Calculated properties

Sn₂GeSi (P4̄m2), -1% axial strain in the [110] direction / r²SCAN / mean transverse strain ε_trans 0.296 %
SrSnO3 (R-3), -3% uniaxial strain along [0001] / GGA-PBEsol / mean transverse strain ε_trans 0.624 %